## alpha-alumina (R-3c), La-for-Al substitution, most favourable atomic arrangement for each defect charge
HSEsol results
remark: not checked against measurements
(2+/1+) defect level above the top of the valence band: 0.32 eV
pressure coefficient of the (+2/+1) transition level relative to the valence band maximum: -9 meV/GPa
pressure derivative of the (+2/+1) level depth below the conduction-band minimum: 58 meV/GPa

## tungsten, W-vacancy-assisted migration of W-site Mn, path: the lowest for long-range travel
DFT (r2SCAN) results
activation energy for migration: 1.94 eV

## amorphous InGaZnO_x (In/Ga/Zn molar ratio 2/1/3), Zn atom (neighbours O at 1.98, 2.00, 2.08 and 2.14 Å; H at 1.87 Å; nearest metal In at 2.92 Å; 1.86 Å from the defect) at interstitial H (charge -1; as H on metal; nearest metals Zn at 1.9 Å, In at 1.9 Å, Zn at 2.1 Å, Zn at 2.2 Å and In at 3.4 Å)
LAK ΔSCF on r2SCAN geometries results
remark: not checked against measurements; a learned potential made the glass; usually not the lowest form at this charge; includes a lasting rearrangement of the glass; without the cell's charged background, about 0.2 eV higher per unit of positive charge
Zn 2p binding energy relative to the average for zinc in the defect-free film: 0.03 eV

## Ge(001)-(2×1):H surface, apart from the reacting sites, reaction Si3H8(g) → Si3H7* + H* (dissociative adsorption) at the two atoms of one dimer (bare Ge and bare Ge), 2.56 nm² surface cell
HSE06-D3(BJ)//r2SCAN+rVV10 results
remark: not checked against measurements
E_ads before reaction (negative = bound): -0.85 eV
energy of the product relative to the separated reactants: -2.20 eV

## Zn (P63/mmc), cleavage on the (11-20) plane, with a stepped cut in a cell of 4.52 × 9.84 Å
PBEsol on rescaled r2SCAN geometries results
remark: not checked against measurements; may depend on the slab's thickness
relaxed W_sep (two-surface total, lowest-energy r2SCAN geometry found): 1.787 J m-2

## Ir(CH2CHCH2)3(ads) → Ir(CH2CHCH2)2(CH2CCH2)(ads) + H(ads) on Ir(211) at a NH precoverage of 7.7 nm⁻², surface cell area 1.82 nm²
harmonic transition-state theory on optB88-vdW//rev-vdW-DF2 results
remark: the same calculation in rev-vdW-DF2 missed its lab check on clean surfaces' barriers; may be too fast, as any rise to the separated fragments isn't counted
200 °C forward rate constant, log10(k/s⁻¹): 6.3
300 °C forward rate constant, log10(k/s⁻¹): 7.4
400 °C forward rate constant, log10(k/s⁻¹): 8.2
log10 of the reactive sticking coefficient at 300 °C, neglecting site blocking by the layer: 0.0

## amorphous In-Ga oxide (In:Ga = 2:1), Ga atom (bonded to 4 O; 2.83 Å from the defect) at interstitial H (charge +1; as a hydroxyl; nearest metals Ga at 2.4 Å, In at 2.6 Å, Ga at 2.8 Å, Ga at 2.9 Å and In at 3.0 Å)
DFT (r2SCAN) results
remark: not checked against measurements; a learned potential made the glass; without the cell's charged background, about 0.2 eV higher per unit of positive charge; with the core hole its sign may differ
Ga 1s XPS binding energy shift (initial-state approximation) referenced to the mean of all Ga sites in the defect-free film: 0.25 eV
initial-state contribution to the Ga 1s binding energy shift, referenced to the same atom with no defect present: 0.13 eV

## bare tetragonal SrTiO3(001), SrO-ended, ordered monolayer of the sulfonic acid C4H10O3S (R-SO3H → RSO3* + H*, R = butyl, H* on a surface anion)
optB88-vdW on rev-vdW-DF2 geometries results
remark: this kind of calculation missed its lab check
most favourable monolayer density in terms of energy per molecule (of 2.2, 3.3 and 4.95): 2.20 molecules/nm²

## the gas-phase addition MoO2Cl2 + H2S → MoO(OH)(SH)Cl2
transition-state theory with Eckart tunneling on PW6B95-D3(BJ)//ωB97X-D3(BJ) results
remark: not checked against measurements; may be far slower at low pressure
log₁₀ of the rate coefficient in cm³ molecule⁻¹ s⁻¹ at 100 °C in the high-pressure limit: -25.1
log₁₀ of the rate coefficient in cm³ molecule⁻¹ s⁻¹ at 200 °C in the high-pressure limit: -22.8
log₁₀ of the rate coefficient in cm³ molecule⁻¹ s⁻¹ at 300 °C in the high-pressure limit: -21.2
log₁₀ of the rate coefficient in cm³ molecule⁻¹ s⁻¹ at 400 °C in the high-pressure limit: -20.0

## amorphous In-Ga-Zn oxide (In:Ga:Zn = 3:1:2), Ga atom (neighbours O at 1.83, 1.87, 2.00 and 2.11 Å; H at 1.71 Å; nearest metal In at 2.87 Å; 1.71 Å from the defect) at an O vacancy holding one H (charge +1; as H on metal; the missing O was bonded to 3 In and 1 Ga; nearest metals Ga at 1.9 Å, In at 2.2 Å, In at 2.3 Å, In at 2.7 Å and Zn at 3.0 Å)
HSE06 ΔSCF on r2SCAN geometries results
remark: not checked against measurements; a learned potential made the glass; without the cell's charged background, about 0.2 eV higher per unit of positive charge
Ga 2p binding energy relative to the average for gallium in the defect-free film: -0.03 eV

## m-zirconia, C–Nb defect pair (C_O–Nb_Zr), charge 0, spin 1/2, on the O site with 4 Zr at a mean 2.21 Å, about C1 symmetry, nucleus: O with 3 Zr at 2.05 to 2.17 Å, 2.95 Å from the atom with the most spin
hybrid DFT (HSE06) results
remark: this charge is never the stable one
¹⁷O A-tensor eigenvalue of smallest magnitude: -3.27 MHz
¹⁷O principal hyperfine coupling constant (middle by magnitude): -3.38 MHz
¹⁷O principal hyperfine coupling constant (largest in magnitude): -13.5 MHz
core-polarization contribution to the ¹⁷O isotropic hyperfine coupling constant: 2.61 MHz

## niobium (Im-3m), decohesion between adjacent (211) planes, cleaved with a step, in-plane cell dimensions 2.86 × 9.34 Å
RPBE on rescaled r2SCAN geometries results
remark: not checked against measurements; may be of another magnetic state
relaxed W_sep (two-surface total, lowest-energy r2SCAN geometry found): 4.30 J m-2

## SiF3CH3 surface species on C54-TiSi2(131) with Si and Ti in the outermost layer (axis lengths a < b < c)
detailed balance with unit sticking on rev-vdW-DF2 results
remark: this method missed its lab check on binding energies
log₁₀ of the desorption rate coefficient in s⁻¹ at 200 °C: 8.3
log₁₀ of the desorption rate coefficient in s⁻¹ at 300 °C: 9.5
log₁₀ of the desorption rate coefficient in s⁻¹ at 400 °C: 10.4

## a Ge dangling bond (backed by three Ge) near the interface of GeO2 on Ge(001), 0.9 Å into the Ge from interface 1, total charge 0, reaction: Ge• + H2O → Ge-OH + H
r2SCAN + harmonic transition-state theory results
remark: one path at one site in one model; the bonds that change differ from those named; the released atom ends up bonded, not free; may include a change elsewhere in the stack; only H's modes are counted; no tunnelling; not checked against measurements
ratio of reverse rate constants for H and D, kr(H)/kr(D), at 125 °C: 2.7
ratio of reverse rate constants for H and D, kr(H)/kr(D), at 400 °C: 1.9

## hydroxylated wurtzite ZnO(0001) (5.6 bridging OH/nm²), surface O atom (bonded to H and 2 Zn; accepting an H bond from O; 0.2 Å above the adsorbate-free surface's top heavy atom; one of 2 alike) beside reacted GaEt3 (split into C4H10Ga (on O) and C2H5 (on Zn)), θ = 0.92 nm⁻²
r2SCAN ΔSCF on r2SCAN+rVV10 geometries results
remark: its lab check passed, but had no case like this; the slab has an unscreened polarization field; the slab's own field lowers the top's lines by roughly 0.2 eV against the substrate's; other products may be lower
O 1s core-level binding energy (CLBE, from the surface's pre-adsorption vacuum level, aligned to one measured peak): 534.48 eV
O 1s BE shift from the substrate signal: 1.21 eV
initial-state part of BE(O 1s) − BE(substrate O 1s): 0.20 eV

## CoFe (Pm-3m), in shear on (112) along [-1-11], other stresses relaxed
DFT (PBEsol) results
length of the most stretched Co–Co bond at 0% shear strain: 2.802 Å
length of the most stretched Co–Co bond at 1.4% shear strain: 2.825 Å
length of the most stretched Co–Co bond at 3.5% shear strain: 2.861 Å
length of the most stretched Co–Co bond at 7% shear strain: 2.922 Å
length of the most stretched Co–Co bond at 10.5% shear strain: 2.983 Å
length of the most stretched Co–Co bond at 14% shear strain: 3.047 Å